First-principles data

Q: What does HSE give for Nb2RuTe4 (space group C2/m, no. 12)?
A: The calculated band gap with spin-orbit coupling is 0.00 eV.

Q: What does r²SCAN give for Ni6RhPt5 (space group Immm, no. 71)?
A: The calculated band gap with spin-orbit coupling is 0.00 eV.

Q: What does r²SCAN give for Ca2Ir2In (space group C2/c)?
A: The calculated band gap with spin-orbit coupling is 0.00 eV.

Q: What does r²SCAN give for Sc2CuSb4 (space group P-4m2, no. 115)?
A: The calculated band gap with spin-orbit coupling is 0.00 eV.

Task: estimate the r²SCAN result for MgHfZrPd (space group P4mm, no. 99).
Answer: calculated band gap with spin-orbit coupling 0.00 eV

Task: estimate the r²SCAN result for IrGe4 (space group Ccce, no. 68).
Answer: calculated band gap with spin-orbit coupling 0.00 eV

Q: What does r²SCAN give for TiTaMo6 (space group P4/mmm, no. 123)?
A: The calculated band gap with spin-orbit coupling is 0.00 eV.

Q: What does r²SCAN give for Y3Pt8Au (space group R3m, no. 160)?
A: The calculated band gap with spin-orbit coupling is 0.00 eV.

Q: What does HSE give for Ac2Sc2Si2C (space group I4/mmm, no. 139)?
A: The calculated band gap with spin-orbit coupling is 0.00 eV.

Task: estimate the r²SCAN result for CrPd5Pt2 (space group Pbam).
Answer: calculated band gap with spin-orbit coupling 0.00 eV

Q: What does r²SCAN give for Y3Pt12Sb (space group P4/mmm, no. 123)?
A: The calculated band gap with spin-orbit coupling is 0.00 eV.

Q: What does r²SCAN give for CuAuSb3 (space group P-6c2, no. 188)?
A: The calculated band gap with spin-orbit coupling is 0.00 eV.

Task: estimate the r2SCAN+rVV10 result for Ba2AlTe4 (space group P2_1/m, no. 11).
Answer: calculated band gap with spin-orbit coupling 0.00 eV

Task: estimate the r²SCAN result for V2Ru3Ir3 (space group P-6m2, no. 187).
Answer: calculated band gap with spin-orbit coupling 0.00 eV

Q: What does r²SCAN give for TaNb5Ru2 (space group I4/mmm)?
A: The calculated band gap with spin-orbit coupling is 0.00 eV.

Task: estimate the r²SCAN result for HfCu4ZnAl2 (space group R-3m, no. 166).
Answer: calculated band gap with spin-orbit coupling 0.00 eV